Computed values

r2SCAN predicts that Gd on C's site in 3C-SiC in F-43m (remark: the spin is unsure) has a unpaired electrons outside 4f shells (charge +4) of 1, a unpaired electrons outside 4f shells (charge +3) of 0.0 and a unpaired electrons outside 4f shells (charge +2) of 1. r2SCAN gives Er incorporated on the Zr sublattice (Er_Zr) in ZrHfO4 in Cmmm a unpaired electrons outside 4f shells (charge 0) of 1 and a unpaired electrons outside 4f shells (charge -1) of 0.0. r2SCAN gives Mo on Dy's site in Dy2O3 in Ia-3 (on the 8a site with 6 O neighbours at a mean 2.28 Å) (remark: the spin is unsure) a unpaired electrons outside 4f shells (charge +3) of 0.0, a unpaired electrons outside 4f shells (charge +2) of 1, a unpaired electrons outside 4f shells (charge +1) of 2, a unpaired electrons outside 4f shells (charge 0) of 3 and a unpaired electrons outside 4f shells (charge -1) of 2. r2SCAN gives Er on Si's site in zinc-blende GeSi in F-43m a unpaired electrons outside 4f shells (charge +1) of 0.0, a unpaired electrons outside 4f shells (charge 0) of 1 and a unpaired electrons outside 4f shells (charge -1) of 0.0.